Calculations on HCHO(a) → HCO(a) + H(a) on Ru(0001) precovered with 1.3 hexafluoroacetylacetonato ligands/nm² (1.59 nm² cell, hfac: hexafluoroacetylacetonate) with harmonic transition-state theory on optB88-vdW//rev-vdW-DF2 (remark: the same calculation in rev-vdW-DF2 missed its lab check on clean surfaces' barriers) yield a log10(k$_1$/s⁻¹), forward step, T = 200 °C of 12.6, a log10(k$_1$/s⁻¹), forward step, T = 300 °C of 12.8, a log10(k$_1$/s⁻¹), forward step, T = 400 °C of 12.9 and a log₁₀(k_−1/s⁻¹), reverse step, per site with θ = 1 for each reacting adsorbate, T = 300 °C of 8.4.

With DFT-HSE06, we obtain for the (N$_{O}$ + Al$_{Zr}$) complex in HZO [Pc] (polar orthorhombic phase, Hf and Zr in alternate (001) planes, charge +1, spin 1/2, on the O site with 1 Hf and 2 Zr at a mean 2.11 Å, about C1 symmetry, nucleus: Hf with 7 O at 2.05 to 2.27 Å, 3.06 Å from the atom with the most spin) a net spin within the atom's Voronoi cell of 0.009 electrons, an integrated s spin density inside the atomic PAW sphere of 0.001 electrons, a site-projected net spin of p character (PAW sphere) of 0.001 electrons and a d-orbital spin population in the atom's PAW sphere of 0.006 electrons.

With HSE06 on r2SCAN geometries, we obtain for an O atom (bonded to 1 In, 2 Ga and 1 Zn; 2.53 Å from the defect) at an O vacancy with one H 4.0 Å away (charge +1; as H on metal; the missing O was bonded to 1 In and 2 Zn; the metals nearest to the vacant site are Zn at 1.8 Å, In at 2.2 Å, Zn at 2.3 Å, In at 2.8 Å and Ga at 3.1 Å) in amorphous InGaZnO4 (cooled at 270 K/ps) (remark: such values missed their lab check; a learned potential made the glass; includes a lasting rearrangement of the glass) a ¹⁷O quadrupolar coupling constant C_Q of 1.75 MHz.

Calculations on a silicon vacancy near the interface of pseudomorphic silicon on Si$_{0.75}$Ge$_{0.25}$(001) (7.4 Å into the Si from interface 1, Si coordination 4) with DFT-HSE06 (remark: one site in one model; this method missed its lab check) yield a Franck–Condon (vertical) charge transition level, 0 → -1, above the Si$_{0.75}$Ge$_{0.25}$ valence band edge of 0.73 eV, a relaxation energy after the vertical transition from charge 0 to -1 of 0.20 eV, a Franck–Condon (vertical) charge transition level, -1 → 0, above the Si$_{0.75}$Ge$_{0.25}$ valence band edge of 0.38 eV, a relaxation energy after the vertical transition from charge -1 to 0 of 0.15 eV and a configuration coordinate displacement ΔQ for the 0/-1 transition of 3.4 amu^½ Å.

With LAK on r2SCAN geometries, we obtain for an O atom (bonded to 2 Ga and 1 Zn at 1.82 to 1.93 Å) in amorphous GaZnO_x (Ga/Zn = 5/1) (quenched, defect-free, sample ID 3) (remark: such values missed their lab check; a learned potential made the glass) a ¹⁷O quadrupolar coupling constant C_Q of 5.14 MHz.

Calculations on an O atom (of a hydroxyl; neighbours Zn at 2.17 Å (which has 5 O), In at 2.19 Å (5 O), In at 2.34 Å (6 O); H at 0.969 Å; 0.97 Å from the defect) at interstitial H (charge +1; as a hydroxyl; nearest metals Zn at 2.5 Å, In at 2.6 Å, In at 2.6 Å, In at 3.0 Å and Zn at 3.2 Å) in amorphous InZnO_x (In/Zn = 5/1) (broadening = 1 eV, energy calibrated to expt. ZnO peak) with r2SCAN with a full core hole (remark: not checked against measurements; a learned potential made the glass) yield an oxygen K-edge photoabsorption cross section at peak 1 of 3 of 1.31 Mb, a σ$_{peak}$ (O K-edge, 2nd of 3 peaks) of 1.01 Mb and an absolute height of the 3rd of 3 oxygen K-edge absorption peaks of 0.92 Mb.

Calculations on Ge replacing Cu at the (211) twin in θ CuAl$_2$ (one solute per 0.74 nm² of GB, occupying the Cu site that is most compressed) with DFT-r2SCAN (remark: not checked against measurements) yield a solute binding energy relative to a substitutional site in bulk CuAl$_2$, negative if bound of 0.05 eV.

Calculations on a surface Pd atom (bonded to 9 Pd, and to C of the adsorbate; 0.2 Å above the adsorbate-free surface's top heavy atom) beside intact adsorbed Mo(CO)6 on adsorbate-free Pd(111) (at a coverage of 0.95/nm²) with RPBE ΔSCF on r2SCAN+rVV10 geometries (remark: its lab check passed, but had no case like this; at best metastable, as a reacted form is lower) yield a Pd 3d5/2 binding energy (referenced to the Fermi level, calibrated to one measured line) of 335.44 eV and a Pd 3d5/2 BE shift from the substrate signal of 0.35 eV.

With RPBE, we obtain for migration of O atoms through the bulk molybdenum lattice (remark: the same calculation in r2SCAN missed its lab check; the path in the bulk is nearly flat, and its top is unsure) an activation energy for diffusion (including any defect formation energy) of 0.10 eV.

Calculations on a Mg$_{Ti}$ center in anatase (titanium dioxide) (total magnetization (μB): 1 for q = -1, 0 for q = -2) with DFT-HSE06 (remark: one charge is never the lowest (negative U); the host also self-traps holes; such energies were too low in their lab check) yield a vertical optical ionization energy, hole to the valence band, initial charge state -1 of 2.54 eV.

With r2SCAN+rVV10, we obtain for adsorbed Mn cluster of size n = 6 on Ta(110) (adsorption only, no surface reaction) (remark: this method missed its lab check; its magnetic state differs between methods) an E(heaped or upright) − E(flat-lying) of 1.32 eV.

Calculations on a Hf atom (bonded to 4 N, and to N of the surface) of intact adsorbed Hf(NMe2)4 on a-Si$_3$N$_4$ whose surface holds 4.3 F and 4.3 NH per nm² (at a coverage of 0.86/nm²) with HSE06 ΔSCF on r2SCAN+rVV10 geometries (remark: its lab check passed, but had no case like this; one small patch, and a learned potential made the glass; the surface is metastable, as it has a lower form; its calibration, in a metal, may not carry over; less sure for a transition metal in a compound) yield a BE(Hf 4f7/2) relative to E$_{vac}$ of the surface prior to adsorption (single-line experimental calibration) of 20.72 eV.

Calculations on Os hopping between interstitial positions in niobium nitride [P-6m2] with DFT-r2SCAN yield a Bader charge of Os in the lowest-energy configuration of -0.40 e, a magnetic moment of Os in the lowest-energy state of 0 μB, a defect-induced volume change upon relaxation, lowest-energy state of 25.3 Å³, a d$_{min}$(Os-N) in the lowest-energy configuration of 1.90 Å and a d$_{min}$(Os-Nb) in the lowest-energy configuration of 2.32 Å.

With rev-vdW-DF2, we obtain for one hydrogen atom incorporated on the molybdenum sublattice of Mo$_3$Si at 2.4 Å below the silicon-terminated (110) face (H off-centre in the vacancy, vacancy formation energy included) (remark: this method missed its lab check on pure metals) a ΔE$_{sub}$ for H replacing Mo, gas-phase ½ H$_2$ and solid Mo references of 1.94 eV and an impurity segregation energy, E(this site) − E(same site type 4.1 Å deep) of -0.14 eV.

With HSE06-D3(BJ)//r2SCAN+rVV10, we obtain for the etch step (*Si)2SiBr2 + HCl(g) → (*Si)SiBr2Cl + *SiH (HCl breaking the Si-Si back bond; once the site has reacted with 1 Br2) on Br-terminated Si(100)-(2×1) (one Br per dimer atom) (A$_{cell}$ = 1.18 nm²) (remark: not checked against measurements; includes the strain of a crowded layer; one ligand starts as a bridge to another atom) an adsorption energy ΔE$_{ads}$ of the unreacted species (more negative = more strongly bound) of -0.23 eV, a reaction energy ΔE$_r$ (product relative to isolated reactants) of 0.24 eV and a reaction energy at the most favourable site found (product relative to separated reactants) of -0.65 eV.

Calculations on gaseous SiF2(NiPr2) (name: (diisopropylamido)difluorosilicon) with binary-encounter-Bethe (BEB) theory on G0W0 levels//ωB97X-D3(BJ) (remark: this method missed its lab check) yield a peak electron-impact TICS of 24.0 Å².

Calculations on the etch step (*Ge)2(*GeH)Ge(OH) + HF(g) + H2O(g) → (*Ge)2GeF(OH) + *GeH2 + H2O(g) (HF breaking the Ge-Ge dimer bond, with H2O as the proton's relay) on Ge(100)-(2×1) surface with one OH and one H per dimer (all OH on the same side of the dimer row) (Ge site (starting bonds O 1.80, Ge 2.44, Ge 2.45, Ge 2.51 Å) whose 2.51 Å bond is broken, cell area 1.28 nm²) with transition-state theory on HSE06-D3(BJ)//r2SCAN+rVV10 with a ωB97M-V cluster correction (remark: r2SCAN+rVV10 missed its lab check on barriers; a higher saddle may lie on the way) yield a base-10 logarithm of the first-order rate constant in s⁻¹ for reaction of the adsorbed reactant at 25 °C of -22.6, a base-10 logarithm of the first-order rate constant in s⁻¹ for reaction of the adsorbed reactant at 250 °C of -7.0 and a base-10 logarithm of the first-order rate constant in s⁻¹ for reaction of the adsorbed reactant at 600 °C of 1.3.

With DFT-r2SCAN, we obtain for the recoil ejection of OH from the surface of initially bare monoclinic HfO2(-111), then modified (added HBr: 0.8 per nm²) (kick along the outward normal to the group OH as a whole, which has 2 O-Hf bonds to the surface and whose O lies 1.11 Å below the highest atom, 1.31 nm² cell at 0 K) a mean length of its O-Hf bonds to the surface before the kick of 2.16 Å, a r(O–H) within the group, before the kick of 0.97 Å, an initial net Bader charge of the group of -0.67 e, a q$_{Bader}$ of the kicked O (before the kick) of -1.32 e and an average net atomic charge (Bader) per Hf atom bonded to it before the recoil is applied of 2.63 e.

Calculations on the reaction Rh(cyclo[CCHCHCHCH])(cod)* → Rh(cod)* + cyclo[CCHCHCHCH]* on Rh(100) (cod: 1,5-cyclooctadiene) with rev-vdW-DF2 yield a r(Rh···C) of the scissile bond in the transition structure of 3.12 Å, a magnitude of the TS imaginary frequency with the slab atoms held fixed of 34 cm^-1, a Bader charge on the adsorbate in the transition state (net) of -0.10 e and a ΔZPE‡ (forward) of 0.04 eV.

Calculations on the (Te$_{P}$ + O$_{P}$) complex in zinc blende gallium phosphide [F-43m] (charge +1, spin 1/2, about C1 symmetry, nucleus: Ga with 4 P at 2.36 Å, 3.87 Å from the atom with the most spin, the higher in isotropic coupling's size of 2 such) with r2SCAN on HSE06 geometries (remark: this charge is never the stable one) yield a net spin within the atom's Voronoi cell of 0.022 electrons.

With DFT-HSE06, we obtain for a threefold-coordinated Si with a dangling bond and three Si neighbours near the interface of SiO$_2$ with Si$_{0.75}$Ge$_{0.25}$(001) pseudomorphically strained to Si (0.8 Å into the Si0.75Ge0.25 from interface 2, total charge 0, reaction: Si-F → bare Si + F in a nearby bond) (remark: one path at one site in one model; the bonds that change differ from those named; not checked against measurements) a forward activation energy of 2.56 eV.

Calculations on an O atom (bonded to 4 In; 3.52 Å from the defect) at interstitial H (charge +1; as a hydroxyl; nearest metals In at 2.5 Å, In at 2.7 Å, In at 2.7 Å, In at 2.8 Å and In at 2.9 Å) in amorphous InGaO_x (In/Ga = 2/1) with DFT-r2SCAN (remark: such values missed their lab check; a learned potential made the glass) yield a ¹⁷O quadrupolar coupling constant C_Q of -3.70 MHz and an asymmetry η$_Q$ of the quadrupole coupling tensor of 0.65.

Calculations on the aqueous cleavage of the Ge-O bond of Ge(GeH3)2(OH)-OGeH3 (a cluster model of germanium's native oxide) by H2O2 (keeping its O-O bond) (3 extra explicit H2O, [etchant] = 1 M, associative pathway) with PBE0-D3(BJ)/SMD//B3LYP-D4 (remark: this method missed its lab check; the change with temperature is unreliable) yield a log₁₀(k$_{TST}$/s⁻¹) per bond (80 °C, [etchant] = 1 M) of -1.4.

Calculations on an O atom (bonded to 3 In and 1 Ga at 1.94 to 2.41 Å) in a-In–Ga–Zn–O with cation ratio In:Ga:Zn = 3:1:1 (quenched, defect-free, sample ID 8) with r2SCAN with semicore states (remark: such values missed their lab check; a learned potential made the glass; the sign means little, as η is near 1) yield a ¹⁷O quadrupolar coupling constant C_Q of 1.77 MHz.

Calculations on the (Si$_{Ge}$ + Si$_{Ge}$) complex in alpha-quartz germanium dioxide (charge 0, C1 symmetry, local vibrational mode: the 14th highest of 16, in a phonon gap) with DFT-r2SCAN yield a fractional contribution to the mode's kinetic energy from the largest contributor of 4 oxygen atoms 1.63 Å from the defect's silicon of 0.23, a fractional contribution to the mode's kinetic energy from the largest contributor of 3 oxygen atoms 1.62 Å from the defect's silicon of 0.12, a KE(O)/KE(mode) for O at 1.62 Å from defect Si (2nd highest ratio of 3 such atoms) of 0.12, a fractional contribution of one of the defect's two silicon atoms to the kinetic energy of the mode of 0.11, a KE(O)/KE(mode) for O at 1.63 Å from defect Si (2nd highest ratio of 4 such atoms) of 0.09 and a fractional contribution to the mode's kinetic energy from the 3rd largest contributor of 4 oxygen atoms 1.63 Å from the defect's silicon of 0.08.

Calculations on an O atom (bonded to 1 In and 3 Zn; 2.91 Å from the defect) at an O vacancy with one H 3.4 Å away (charge -1; as H on metal; the missing O was bonded to 3 In and 1 Zn; the metals nearest to the vacant site are In at 1.7 Å, Zn at 2.0 Å, Zn at 2.2 Å, Zn at 2.7 Å and Zn at 3.0 Å) in amorphous In-Zn oxide (In:Zn = 1:3) with HSE06 on r2SCAN geometries (remark: such values missed their lab check; a learned potential made the glass; it may ionize in a larger cell; metals trap two of the electrons, and in HSE06 such forms are almost never as stable as charge +1; the sign means little, as η is near 1) yield a ¹⁷O quadrupolar coupling constant C_Q of -2.52 MHz.

Calculations on interstitial hydrogen in amorphous indium tin oxide (In:Sn = 1:1) (E$_F$ = E$_{CBM}$, μ = ½E(H$_2$)) with HSE06 (relaxed in HSE06) (remark: a learned potential made the glass; not checked against measurements) yield a site-to-site standard deviation of the formation energy in charge state +1 of 0.23 eV and a standard deviation of the formation energy over sites in charge state -1 (only hydride configurations counted for charge -1) of 0.27 eV.

With DFT-r2SCAN, we obtain for a Zn atom (bonded to 4 O; 2.74 Å from the defect) at an O vacancy (charge +2; the missing O was bonded to 3 In and 1 Ga; nearest metals Ga at 2.3 Å, In at 2.6 Å, In at 2.6 Å, In at 2.6 Å and Zn at 2.7 Å) in a-In–Ga–Zn–O with cation ratio In:Ga:Zn = 4:1:1 (remark: such values missed their lab check; a learned potential made the glass) a nuclear quadrupole coupling constant C_Q of ⁶⁷Zn of -13.8 MHz and an asymmetry η$_Q$ of the quadrupole coupling tensor of 0.54.

Calculations on the (V$_{Ga}$ + Se$_{As}$) complex in cubic gallium arsenide (charge -1, spin 1/2, about Cs symmetry, nucleus: Ga with 4 As at 2.43 to 2.47 Å, 2.43 Å from the atom with the most spin, mean of 2 alike) with DFT-HSE06 (remark: probably depends on the cell's size) yield a net spin within the atom's Voronoi cell of 0.007 electrons, an integrated s spin density inside the atomic PAW sphere of -0.002 electrons, a site-projected net spin of p character (PAW sphere) of 0.001 electrons and a d-orbital spin population in the atom's PAW sphere of 0.005 electrons.

Calculations on Si–N bond cleavage in the silicon nitride cluster model SiH(OH)$_2$-NHSiH$_3$ by two HF molecules in aqueous solution (associative mechanism, 3 additional explicit waters, preformed etchant complex at 1 mol/L) with DLPNO-CCSD(T)/CBS//B3LYP-D4 plus ωB97M-V/SMD solvation (remark: this method missed its lab check; the change with temperature is unreliable; ωB97M-V's Si-N barriers are far below those from measured etch rates) yield a log10 of the Eyring rate constant per bond (s⁻¹) at 80 °C and 1 M preassociated etchant of 3.4.

With optB88-vdW//rev-vdW-DF2, we obtain for the reaction iPr-amd* → CH3CH(CH3)NCCH3* + CH3CH(CH3)N* on Co/Si-terminated CoSi2(110) (iPr-amd: N,N'-diisopropylacetamidinate) (remark: not checked against measurements) a Δ$_r$E for separately adsorbed species of -1.13 eV.

With DFT-r2SCAN, we obtain for an O atom (bonded to 1 Ga and 3 Zn; 3.93 Å from the defect) at an O vacancy with one H 2.8 Å away (charge -1; as H on metal; the missing O was bonded to 3 Ga; the metals nearest to the vacant site are Ga at 1.5 Å, Ga at 1.6 Å, Ga at 2.5 Å, Zn at 3.3 Å and Zn at 3.7 Å) in amorphous GaZnO_x (Ga/Zn = 1/2) (remark: not checked against measurements; a learned potential made the glass; metals trap two of the electrons, and in HSE06 such forms are almost never as stable as charge +1; without the cell's charged background, about 0.2 eV higher per unit of positive charge; with the core hole its sign may differ) an initial-state O 1s core-level binding energy shift relative to the O average in the defect-free film of -0.17 eV and an initial-state contribution to the O 1s binding energy shift, referenced to the same atom with no defect present of -0.33 eV.